Simulation summary

A vanadium-for-hafnium substitution in zircon-type HfSiO4 (charge -1, spin 1, about Cs symmetry, nucleus: V with 7 O at 2.01 to 2.28 Å, part of the defect and with the most spin) was studied in HSE (remark: not checked against measurements), where its quadrupole coupling eQVzz/h of ⁵¹V equals 8.29 MHz and its field-gradient asymmetry η equals 0.67. A vanadium-for-silicon substitution complexed with a chlorine-for-carbon substitution in 4H-SiC (4H polytype, charge +1, spin 3/2, on the quasi-cubic site of C and the quasi-cubic site of Si, about Cs symmetry, nucleus: V with 4 C at 1.98 to 2.43 Å and 1 Cl at 2.35 Å, part of the defect and with the most spin) was studied in PBEsol on HSE06 geometries (remark: not checked against measurements), where its quadrupole coupling eQVzz/h of ⁵¹V equals -5.49 MHz.